DFT results

When the reaction NH3 → NH2* + H* (dissociative adsorption) on pristine TiN(100) surface (1.16 nm² cell) is calculated with transition-state theory on RPBE//r2SCAN+rVV10 (remark: r2SCAN+rVV10 missed its lab check on barriers; its electronic state is in doubt), the log10 of the rate constant of crossing the barrier in s⁻¹ (from the adsorbed state, 400 °C) is 4.8. We ran HSE on a H–La defect pair (Hᵢ–La_Hf) in Hf1 O4 Zr1 in Pc (polar orthorhombic phase, Hf and Zr in alternate (001) planes, charge +1, spin 1/2, about C1 symmetry, nucleus: Hf with 7 O at 2.03 to 2.25 Å, 2.09 Å from the atom with the most spin) (remark: a lower, rearranged state exists) and found that its net spin on the atom (in its Voronoi cell) is -0.013 electrons, its net s spin on the atom (in its PAW sphere) is -0.001 electrons and its net d spin on the atom (in its PAW sphere) is -0.012 electrons. We ran r2SCAN molecular dynamics on the recoil ejection of Si(CH3)3 from the surface of α-cristobalite SiO2(101) with 2.4 OSiMe3 and 2.4 OH per nm² (kick along the outward normal to the group Si(CH3)3 as a whole, which has 1 Si-O bond to the surface and whose Si lies 2.25 Å below the highest atom, 1.63 nm² cell at 0 K, one trajectory after a recoil of 9.128 eV) and found that its force pulling the Si(CH3)3 back (at 11.8 fs) is 4.24 eV/Å, its force pulling the Si(CH3)3 back (at 23.8 fs) is 3.84 eV/Å, its force pulling the Si(CH3)3 back (at 37.3 fs) is 2.91 eV/Å, its force pulling the Si(CH3)3 back (at 55.3 fs) is 1.79 eV/Å, its force pulling the Si(CH3)3 back (at 74.8 fs) is 0.98 eV/Å and its force pulling the Si(CH3)3 back (at 98.8 fs) is 0.44 eV/Å. When the In1 P1(101̄0) surface in P6₃mc (wurtzite structure, 18.0 Å slab, relaxed in the 1×1 cell, cut between atomic planes 2.41 Å apart, with In and P outermost on both sides, for the P atom 1.45 Å below the outermost atom) is calculated with r²SCAN, the outward displacement from the bulk site is 0.00 Å, the lateral displacement from the bulk site is 0.01 Å, the Bader charge is -0.95 e and the shortest P-In distance is 2.531 Å. We ran r²SCAN on a C–C defect pair (C_Si–C_Si) in beta-Si₃N₄ in P6₃/m (net spin 1 μB at charge +1 and 0 μB at charge 0, in a metastable form at charge 0) (remark: the pair isn't bound at some charges) and found that its mass-weighted displacement ΔQ between the charge states (+1/0) is 1.04 amu^½ Å and its largest displacement of an atom between the charge states (+1/0) is 0.16 Å. When the product complex of the gas-phase abstraction Ti(CH3)2Cp2 + O → Ti(CH2)(CH3)Cp2 + OH (triplet) is calculated with ωB97X-D3(BJ), the C-H distance (bond that the reaction breaks) is 2.06 Å, the C-H Mayer bond order (bond that the reaction breaks) is 0.11, the O-H distance (bond that the reaction forms) is 0.99 Å and the O-H Mayer bond order (bond that the reaction forms) is 0.90. When an O atom (bonded to 4 Al at 1.84 to 2.15 Å; 2.8 Å from the defect's centre; 3.2 Å into the amorphous Al2O3 from the interface) at In on Al's site (charge 0; 1.4 Å into the amorphous Al2O3 from the interface) in a stack of amorphous Al2O3 on amorphous InGaZnO4 is calculated with r2SCAN ΔSCF on HSE06 geometries (remark: atoms' shifts narrowly missed their lab check; one small model of the interface; includes a wider rearrangement of the stack; atoms move off their sites), the core-level O 1s binding-energy shift (relative to the mean line inside the amorphous Al2O3 without the defect) is 0.58 eV. When the 11 O atoms (those within 4 Å of the defect) at an O vacancy (charge 0; the missing O was bonded to 3 Ga; nearest metals Ga at 1.4 Å, Ga at 1.6 Å, Ga at 2.3 Å, Ga at 3.1 Å and Ga at 3.6 Å) in amorphous Ga2O3 is calculated with r²SCAN (remark: not checked against measurements; a learned potential made the glass), the mean initial-state O 1s binding-energy shift (relative to the same atoms without the defect) is 0.14 eV.